At the optB86b-vdW on r2SCAN geometries level, silver diffusion via vacancies in cubic Mo₃Al (Pm3̄n, #223) (substitutional on the Mo site, paired with V_Mo) (remark: not checked against measurements) shows a solute-vacancy binding energy (positive if they attract) of 1.34 eV. At the optB86b-vdW on r2SCAN geometries level, cadmium diffusion via vacancies in cubic ZrN (Fm3̄m, #225) (substitutional on the N site, paired with V_N) (remark: not checked against measurements) shows a solute-vacancy binding energy (positive if they attract) of 0.14 eV.